DFT results

Q: What does PBEsol+SOC give for Ti substituting for Yb in YbVO4 (I41/amd) (1 in 6) (remark: 4f moments left out)?
A: The average DOS within approximately ±0.4 eV of the Fermi level is 0.101 states/eV per atom, the net spin magnetisation per cell is 0.965 Bohr magnetons, the maximum site-projected spin moment is 0.611 Bohr magnetons and the maximum absolute local orbital moment is 0.026 Bohr magnetons.

Q: What does PBEsol give for a neutral magnesium-on-gold antisite (site 4 of 5) in AlAu$_{14}$Mg (No. 123) (supercell of 32 atoms)?
A: The average DOS within approximately ±0.4 eV of the Fermi level is 0.305 states/eV per atom.

Q: What does PBEsol give for an indium substitutional on antimony in Cu$_{3}$SbSe$_{4}$ (No. 121) (1 in every 4 substituted)?
A: The average DOS within approximately ±0.4 eV of the Fermi level is 0.427 states/eV per atom.

Q: What does r2SCAN give for CoPt4Ni4 (I4/mmm)?
A: The average DOS within approximately ±0.4 eV of the Fermi level is 1.005 states/eV per atom, the degree of spin polarisation around E$_{F}$ is -59.56 % and the maximum site-projected spin moment is 2.145 Bohr magnetons.

Q: What does PBEsol give for a phosphorus substitutional on nitrogen (site 3 of 8) in Mo$_{5}$WTa$_{2}$N$_{8}$ (No. 156) (P doping level: 4.17%)?
A: The average DOS within approximately ±0.4 eV of the Fermi level is 0.379 states/eV per atom.

Task: estimate the HSE06 result for a neutral gallium-on-scandium antisite (8-fold site) in GaCu$_{2}$PdSc$_{4}$ (No. 166) (supercell of 32 atoms).
Answer: average DOS within approximately ±0.4 eV of the Fermi level 0.512 states/eV per atom

Task: estimate the HSE06 result for Sc substituting for Hf in Hf2V3Rh (R-3m) (1 in 8) (remark: doubtful: the average over energy may be far from the value at the Fermi level itself, and can even change the other way).
Answer: average DOS within approximately ±0.4 eV of the Fermi level 0.563 states/eV per atom

Q: What does r2SCAN give for a neutral carbon monovacancy (site 3 of 3) in Zr$_{6}$C$_{5}$ (No. 12) (supercell of 33 atoms)?
A: The average DOS within approximately ±0.4 eV of the Fermi level is 0.302 states/eV per atom.